Relaxed structures from a DFT study of the recoil ejection of AlCl from the surface of initially bare Al(110), then modified (added Cl: 1.1 per nm²)

They can include metastable forms, forms that only their symmetry keeps from distorting, and reference structures, such as a clean host or a free molecule. Many lattices were held, and may come from another functional. Learned potentials proposed many of the starting structures, and made any amorphous part.

A slab (64 Al and 1 Cl atoms), relaxed in r2SCAN with the first 24 atoms held:
65
Lattice="11.281 0 0 0 7.9769 0 0 0 26.1" pbc="T T F"
Al 1.41 1.994 2
Al 4.23 1.994 2
Al 7.051 1.994 2
Al 9.871 1.994 2
Al 1.41 5.983 2
Al 4.23 5.983 2
Al 7.051 5.983 2
Al 9.871 5.983 2
Al 0 0 3.41
Al 2.82 0 3.41
Al 5.641 0 3.41
Al 8.461 0 3.41
Al 0 3.988 3.41
Al 2.82 3.988 3.41
Al 5.641 3.988 3.41
Al 8.461 3.988 3.41
Al 1.41 1.994 4.82
Al 4.23 1.994 4.82
Al 7.051 1.994 4.82
Al 9.871 1.994 4.82
Al 1.41 5.983 4.82
Al 4.23 5.983 4.82
Al 7.051 5.983 4.82
Al 9.871 5.983 4.82
Al 0 0 6.233
Al 2.825 0 6.247
Al 8.456 0 6.247
Al 0 3.988 6.24
Al 2.825 3.988 6.243
Al 8.455 3.988 6.243
Al 5.641 0 6.261
Al 5.641 3.988 6.255
Al 1.414 1.989 7.72
Al 4.235 2.003 7.739
Al 7.046 2.003 7.739
Al 9.867 1.989 7.72
Al 1.414 5.988 7.72
Al 4.235 5.974 7.739
Al 7.046 5.974 7.739
Al 9.867 5.988 7.72
Al 0 0 9.114
Al 2.807 0 9.118
Al 8.474 0 9.118
Al 0 3.988 9.114
Al 2.833 3.988 9.144
Al 8.448 3.988 9.143
Al 5.641 0 9.166
Al 5.641 3.989 9.171
Al 1.406 1.999 10.582
Al 4.232 1.964 10.649
Al 7.049 1.964 10.649
Al 9.875 1.999 10.582
Al 1.406 5.978 10.583
Al 4.232 6.013 10.65
Al 7.049 6.013 10.65
Al 9.875 5.978 10.582
Al 0 0.001 11.873
Al 2.758 0 11.867
Al 8.523 0 11.867
Al 0 3.988 11.886
Al 2.816 3.988 11.89
Al 5.641 3.988 11.918
Al 8.466 3.988 11.889
Al 5.64 0 12.044
Cl 5.642 0.003 14.192
